Formula	Symmetry	Case	Functional	Remark	net spin moment [μB/atom]
CsKMnH6	F-43m	(110) surface, 9.0 Å film	DFT (PBE)	-	0.33
CoRhAl	P3m1	(11-20) surface, 6.7 Å film	revPBE	-	0.50
D019 Fe3Ge	P63/mmc	(0001) surface, 4.2 Å film	DFT (PBE)	-	1.69
TiVO4	Pmn2_1	-	HSE06+D3(BJ)-ATM	-	0.17
CrAu3	Pm-3m	-	DFT (PBEsol)	-	1.14
CuFeI4	P2/m	sheet, 2 layers	DFT (LDA)	-	0.76
K2MnTe2	Ibam	-	mBJ	-	1.00
FeCoB2	Pmn2_1	(100) surface, 6.0 Å film	WC	-	0.32
CoIr2	C2/c	-	DFT (PBEsol)	doubtful	0.09
FeO	P42/mmc	(101) surface, 4.9 Å film	DFT (PBE)	not the ground state	1.50
PdAu3	-	(111) film, about 9 Å thick, with Fe for the outermost Au	vdW-DF-cx	-	1.19
Fe3Ni2	R-3m	(0001) surface, 4.0 Å film	DFT (r2SCAN)	-	2.05
TiCo	Pm-3m	-	DFT (LDA)	doubtful	0.00
SnNbVS6	Cm	-	DFT (r2SCAN)	-	0.19
CoNi2Cu3	Pmmm	(110) surface, 6.2 Å film	DFT (PBEsol)	-	0.47
Co5Cu	Cm	-	DFT (PBEsol)	-	1.36
Mo2Co2Ni	I4/mmm	(110) surface, 3.7 Å film	DFT (LDA)	-	0.66
CoNi4Al5	P4/m	(110) surface, 18.3 Å film	DFT (PBE)	-	0.03
SrCo2As2	I4/mmm	(101) surface, 11.3 Å film	RPBE	-	0.00
Fe2CoNi	P4/mmm	-	BLYP	-	1.94
FeMoAs2	Pmn2_1	(100) surface, 5.0 Å film	DFT (PBE)	-	0.20
Na2ReI4Br2	-	sheet	DFT (PBE)	-	0.33
Sc3Hf2ZrFeTe2	Amm2	-	DFT (PBEsol)	doubtful	0.02
α-MnTe	-	(11-20) surface, 6.3 Å film	DFT (PBEsol)	not the ground state	2.09